According to r²SCAN, a thin (11-20)-oriented layer of Sr-Ir-Ni-Zn compound SrIrNiZn (thickness ≈ 8 Å, Pt substituted for the outermost Ir) has a density of states within about 0.2 eV of the Fermi level of 0.628 states/eV per atom. At the mBEEF level, the (0001) surface of Mg3Zr4 (P63/m) (9.9 Å film) shows a density of states within about 0.2 eV of the Fermi level of 1.049 states/eV per atom. At the HSE level, Ge2C (110) (I41/amd) (film 11.0 angstroms in thickness) shows a density of states within about 0.2 eV of the Fermi level of 0.163 states/eV per atom. At the GGA-PBEsol level, B2 DyCd (110) (film 13.1 angstroms in thickness) shows a density of states within about 0.2 eV of the Fermi level of 4.317 states/eV per atom, a spin polarisation near the Fermi level of -78.79 % and a largest spin moment on one atom of 4.631 μB. According to r²SCAN, the (100) surface of Pd-Au-Al compound PdAu2Al6 (Immm) (film 8.5 angstroms in thickness) has a density of states within about 0.2 eV of the Fermi level of 0.420 states/eV per atom. According to GGA-PBEsol, the (110) surface of Y-Sc-Pd compound YSc4Pd5 (P4/mmm) (film 9.4 angstroms in thickness) (remark: doubtful) has a density of states within about 0.2 eV of the Fermi level of 0.700 states/eV per atom. According to SOGGA, the (101) surface of Ba-Ag-In compound Ba4AgIn (P4/mmm) (film 15.9 angstroms in thickness) has a density of states within about 0.2 eV of the Fermi level of 1.173 states/eV per atom. According to SOGGA, the (001) surface of Rh-Pt-Pd compound RhPt2Pd8 (C2/m) (film 5.9 angstroms in thickness) has a density of states within about 0.2 eV of the Fermi level of 2.168 states/eV per atom. According to optB88-vdW, the (100) surface of Ca-Rh-Ga compound CaRhGa3 (I4mm) (film 8.4 angstroms in thickness) has a density of states within about 0.2 eV of the Fermi level of 0.565 states/eV per atom. At the AM05 level, the (110) surface of Co-Pt-Ni compound CoPt4Ni (P4/mmm) (film 7.7 angstroms in thickness) shows a density of states within about 0.2 eV of the Fermi level of 1.424 states/eV per atom, a spin polarisation near the Fermi level of -38.80 % and a largest spin moment on one atom of 2.000 μB. At the vdW-DF2 level, the (001) surface of Mg-Sc-Ir compound MgSc6Ir5 (Immm) (film 20.6 angstroms in thickness) shows a density of states within about 0.2 eV of the Fermi level of 0.601 states/eV per atom. At the LDA level, the (11-20) surface of Zr2CS MAX phase (P63/mmc) (5.1 Å film) shows a density of states within about 0.2 eV of the Fermi level of 0.490 states/eV per atom.